Computed values

When the (100) surface of Pd13Ni2 (P-1) (9.3 Å film) is calculated with r2SCAN meta-GGA, the surface energy is 1.77 J/m^2.
We ran r2SCAN meta-GGA on the (110) surface of ScZrInGa (P4mm) (8.7 Å film) and found that its WF is 3.77 eV.
We ran HSE06+D3(BJ) on a 2D sheet of HfTiPt₂Se₈ (C2) (2-layer-thick film) (remark: doubtful: the k-points may have missed a band edge, or a crossing of bands) and found that its calculated electronic band gap is 1.29 eV.
We ran HISS on a PtNi₃Al₄(100) slab (I4/mmm) (8.2 Å thick) and found that its calculated electronic band gap is 0.00 eV.
We ran DFT (PBEsol) on a (110) film of TiMnIrZn (about 8 Å thick, with Ta for the outermost Ti) and found that its WF is 4.72 eV.
We ran DFT-LDA on HfZrSn₂Se₈ (P3̄m1) and found that its calculated highest occupied to lowest unoccupied eigenvalue gap is 0.160 eV.
We ran HSEsol on a Ti₃Ru₂(101) slab (P4/mmm) (11.9 Å thick) and found that its WF is 3.76 eV.
When a Pt₃Ag₇(110) slab (Pmm2) (4.6 Å thick) is calculated with HSE06 hybrid DFT, the WF is 4.88 eV.
We ran HSE06 hybrid DFT on a FrRhF₆(112̄0) slab (R3̄) (4.0 Å thick) and found that its maximum local spin moment is 1.183 Bohr magnetons.
When V₃MnIr₄ (Cmmm) is calculated with r2SCAN meta-GGA (remark: doubtful), the lattice constant a is 7.162 Å, the lattice parameter b is 7.810 Å and the c lattice constant is 3.928 Å.
We ran HISS on silicon substituting for indium (Si_In) in Ge₂BiInTe₅ (P3m1) (substitution level 1/4) and found that its density of states within about 0.4 eV of the Fermi energy is 0.147 states/eV per atom.
We ran HISS on AgTeSe₄ (P2/c) and found that its calculated electronic band gap is 0.00 eV.
When a Ba₂TbSbO₆(110) slab (Fm3̄m) (8.9 Å thick) is calculated with DFT (PBEsol) (remark: doubtful: the run may have ended in a false, metastable or unconverged electronic or spin state), the WF is 3.46 eV.
We ran SevenNet-l3i5 (machine-learned potential) on ScAu2Zn2Ga (P-3m1) and found that its elastic modulus C11 is 117.5 GPa, its elastic modulus C12 is 93.78 GPa, its elastic modulus C13 is 63.48 GPa, its elastic modulus C33 is 96.56 GPa and its elastic modulus C44 is -3.04 GPa.
We ran AM05 on CdHg₃Se₂S₂ (Cmm2) (remark: doubtful: it includes the strain energy of another functional's geometry) and found that its formation energy from the elements is -0.28 eV atom⁻¹.
When bismuth substituting for sulfur (Bi_S) (site 2 of 3) in monoclinic Ga₂S₃ (substitution level 1/18) is calculated with MS2 (remark: doubtful), the total spin moment per cell is 0.347 Bohr magnetons and the maximum local spin moment is 0.096 Bohr magnetons.
When a RuPt₈(110) slab (I4/mmm) (11.7 Å thick) is calculated with r²SCAN+SOC (remark: doubtful: it includes the strain energy of another functional's geometry), the surface energy is 1.94 J/m^2.
When Cd substituting for In (site 2 of 4) in In4AlAsSb4 (P1) (1 in 12) is calculated with PET-OMAD-S (machine-learned potential), the substitution energy E_sub is 0.45 eV.
We ran PET-OMAD-S (machine-learned potential) on MgSbAs (Cmc21) and found that its K0 is 47 GPa.
When sulfur substituting for oxygen (S_O) (site 1 of 4) in GaNbO₄ (C2/m) (substitution level 1/24) is calculated with r²SCAN0, the calculated widest gap in the density of states around EF is 4.851 eV and the calculated highest occupied to lowest unoccupied eigenvalue gap is 4.851 eV.
We ran DFT (PBEsol) on the (100) surface of V4N3 (I4/mmm) (6.1 Å film) and found that its calculated electronic band gap is 0.00 eV.
We ran DFT-LDA on MoVSeTe3 (C2/m) (remark: doubtful: it includes the strain energy of another functional's geometry) and found that its formation energy from the elements is -0.31 eV atom⁻¹.
When Ta₂NbMo₃ (P4/mmm) is calculated with WC, the density of states within about 0.2 eV of the Fermi energy is 0.657 states/eV per atom.
When a neutral hafnium-site vacancy (V_Hf) in HfSe (P6₃/mmc) (36-atom host supercell, Se-rich regime) is calculated with HSE06 hybrid DFT (remark: doubtful: it includes the strain energy of another functional's geometry), the formation energy is -1.60 eV.